Computed values

formula	symmetry	case	functional	formation energy [eV]
Zr5YN4	C2/m, monoclinic	neutral V(N) defect, N-rich chemical potentials	r²SCANh	4.23
InHf2N	P63/mmc, hexagonal	neutral V(N) defect, N-rich chemical potentials	DFT-LDA	5.07
ZnBiCsTe3	Cmcm, orthorhombic	neutral V(Te) defect, Te-rich chemical potentials	r²SCAN+rVV10	1.71
SnIn4Se8	I-4, tetragonal	neutral V(In) defect, In-rich chemical potentials	r²SCAN+rVV10	2.98